Within r2SCAN+rVV10, a Hf atom (bonded to 4 I, and to 3 Si and 4 Ni of the surface) of intact adsorbed HfI4 on NiSi(010) (clean surface, Pnma indexing, b = shortest axis) (areal coverage of 0.89 per square nanometer) (remark: the thin slab distorts; the surface is metastable, as it has a lower form; partly dissociated, with a bond stretched by over 18%; at best metastable, as a reacted form is lower) is found to have a minimum Hf–I bond length of 2.84 Å, a length of the longest hafnium–iodine bond of 3.26 Å, a length of the shortest bond from hafnium to surface silicon of 2.62 Å, a maximum Hf–Si bond distance to the substrate of 3.06 Å, a length of the shortest bond from hafnium to surface nickel of 2.80 Å and a maximum Hf–Ni bond distance to the substrate of 3.33 Å.